A Ge_{Te} center in Zn3TeSe2 in Cc was studied in the study of a defect (r²SCAN+rVV10, against HSE06's band edges, with one trapped carrier's self-interaction removed), where its defect's formation energy in mid-gap, under the growth that favours it equals 1.91 eV and its defect's formation energy in mid-gap on its cheapest site, under the growth that favours it equals 1.91 eV.

A Se_{F} center in AgLaCa2F8 in I4/mmm was studied in the study of a defect (r²SCAN, against HSE06's band edges, with one trapped carrier's self-interaction removed), where its defect's formation energy in mid-gap, under the growth that favours it equals 4.84 eV.